[PBE] HfS3, nanosheet: average in-plane Young's modulus of the sheet = 93.58 N/m